[PBEsol] Hf2AuCuSi4 (P-4m2), +1.6% biaxial strain in the (110) plane: unit cell dimension a = 3.726 Å, unit-cell parameter c = 9.178 Å, crystal density = 9.513 g cm⁻³, nearest-neighbor distance averaged over all atoms = 2.604 Å, shortest Hf–neighbor distance in the first coordination shell = 2.710 Å, first-shell Hf bond distance (max.) = 3.118 Å
[SevenNet-l3i5 (machine-learned potential)] vanadium oxymonochloride (VOCl), nanosheet, both in-plane lattice constants changed by -2%: strain energy = 6.863 meV atom⁻¹, average in-plane stress σ2D (+ tensile, − compressive) = -2.614 N/m
[PBE] zinc-blende aluminum monophosphide (F-43m): atomic volume = 20.9 A^3/atom
[PBEsol] manganese silver zinc nitride (Mn₆AgZnN₂) (P4/mmm), +1.6% [100] uniaxial strain: unit-cell parameter c = 7.674 Å, crystal density = 8.022 g cm⁻³, nearest-neighbor distance averaged over all atoms = 2.042 Å, shortest Mn–neighbor distance in the first coordination shell = 1.877 Å, first-shell Mn bond distance (max.) = 1.939 Å, average transverse strain = -0.456 %
[PBE] GeTiO4 (Cmmm): theoretical bandgap = 1.18 eV
[PBE] Co2NiRuSi8 (Pmm2): electronic DOS in a window of about ±0.4 eV centered on the Fermi energy = 0.370 states/eV per atom
[PBE] MoSi2-type TaNi₂: unit cell dimension a = 3.176 Å, unit-cell parameter c = 7.891 Å, crystal density = 12.45 g cm⁻³, nearest-neighbor distance averaged over all atoms = 2.600 Å, shortest Ta–neighbor distance in the first coordination shell = 2.600 Å, first-shell Ta bond distance (max.) = 2.635 Å; vs expt.: a = 3.16, c = 7.95 Å (Cr2Al type, X-ray powder diffraction)
[SevenNet-0 (machine-learned potential)] indium sesquitelluride (In₂Te₃), nanosheet, both in-plane lattice constants changed by +1.5%: strain energy = 2.477 meV atom⁻¹, average in-plane stress σ2D (+ tensile, − compressive) = 0.798 N/m
[MACE-MPA-0 (machine-learned potential)] HfZr₂CN₂ (P3m1), under 2 GPa pressure: atomic volume = 12.2 A^3/atom
[PBEsol] CaTiFe4 (F-43m), on the lattice of CaZrFe4 (remark: doubtful): electronic DOS in a window of about ±0.2 eV centered on the Fermi energy = 0.759 states/eV per atom, spin polarization near the Fermi level = 24.44 %, highest spin magnetic moment among all atomic sites = 1.851 Bohr magnetons
[PBEsol] lanthanum silver copper silicide (La₂AgCuSi₂) (P-6m2), +1.6% [0001] uniaxial strain: atomic volume = 22.0 A^3/atom
[PBEsol] rutile hafnium(IV) oxide: wavenumber of the lowest-lying optical phonon at the Brillouin zone centre (negative if imaginary) = 96.41 cm^-1, relative permittivity εr (electronic contribution, averaged over directions) = 4.723, long-wavelength refractive index n∞ averaged over polarisation directions = 2.173, extraordinary minus ordinary refractive index = 0.134; vs expt.: HfO2 (phase not stated): electronic permittivity = 4 (refractive index squared), refractive index = 1.95 (infrared)
[LDA] hafnium tungsten nitride (HfWN) (P31m), under biaxial strain of +1.6% in the (11-20) plane: atomic volume = 13.3 A^3/atom
[HSE06] lanthanum yttrium titanium oxide (LaYTi₂O₆) (P3m1), lattice fixed to that of LaYSc₂O₆: highest spin magnetic moment among all atomic sites = 1.002 Bohr magnetons
[PBEsol] Ti6VC2N5 (R3m), +1.5% biaxial strain in the (0001) plane: atomic volume = 9.5 A^3/atom
[PBE] MnP-type palladium monosilicide, under biaxial strain of +0.75% in the (001) plane: electronic DOS in a window of about ±0.2 eV centered on the Fermi energy = 0.288 states/eV per atom, strain energy = 1.031 meV atom⁻¹, mean in-plane stress σ∥ (positive = tensile) = 1.419 GPa
[PBEsol] InGaAlP3 (P3m1), +3% biaxial strain in the (0001) plane: wavenumber of the lowest-lying optical phonon at the Brillouin zone centre (negative if imaginary) = 59.36 cm^-1
[PET-OMat-S (machine-learned potential)] intermetallic Sc₂ZnPb (P4/mmm): wavenumber of the lowest-lying optical phonon at the Brillouin zone centre (negative if imaginary) = 79.38 cm^-1
[PBEsol] aluminum molybdenum nitride (AlMoN₂) (P-3m1), under 3 GPa pressure: electronic DOS in a window of about ±0.2 eV centered on the Fermi energy = 0.274 states/eV per atom, mean Fermi velocity ⟨vF⟩ = 6.617 10⁵ m/s
[SevenNet-l3i5 (machine-learned potential)] SnCO₄ (Cc) (remark: without LO-TO splitting): top zone-centre optical mode = 982 cm^-1
[HSE06@PBE] W₂MoS₃Se₃, nanosheet, in-plane uniaxial ε = +2.4%, ⊥ shortest lattice translation (remark: doubtful): VBM depth below vacuum = 5.51 eV
[r²SCAN+D3(BJ)] Ga4TeSeS2 (P3m1): atomic volume = 24.4 A^3/atom
[PBE] CsTlPtCl3Br3 (R3m) (remark: without LO-TO splitting): top zone-centre optical mode = 300 cm^-1
[HSE06] barium lanthanum tantalum oxide (Ba₂LaTaO₆) (C2/m): theoretical bandgap = 5.01 eV
[HSE06@PBE] gallium aluminum arsenide (GaAl₂As₃) (Imm2): theoretical direct band gap = 2.150 eV
[PBE] lanthanum lutetium oxide (LaLuO₃) (P3m1) (remark: without LO-TO splitting): top zone-centre optical mode = 512 cm^-1
[PET-OMat-S (machine-learned potential)] Al4PAsSb2 (P1): atomic volume = 25.9 A^3/atom
[HSE06@PBE] rubidium potassium calcium fluoride (RbKCa₂F₆) (Fm-3m): theoretical bandgap = 8.39 eV
[r2SCAN] K2NiF4-type Sr₂ZrO₄, under biaxial strain of +2.4% in the (001) plane (remark: doubtful): me* = 0.57 m_e
[PBE] ZrVN2 (P3m1), on the lattice of NbVN2: nearest-neighbor distance averaged over all atoms = 1.900 Å, average nearest-neighbor distance at the 4-coordinate Zr site = 2.115 Å
[PBEsol] elpasolite cesium lithium lanthanum chloride, sheared by +1.5% between the [001] and [110] axes: strain energy = 0.212 meV atom⁻¹, shear stress σs = 0.153 GPa
[PBE] hafnium(III) nitride (HfN) (Fm-3m), lattice fixed to that of NbN: electronic DOS in a window of about ±0.2 eV centered on the Fermi energy = 0.276 states/eV per atom, mean Fermi velocity ⟨vF⟩ = 11.73 10⁵ m/s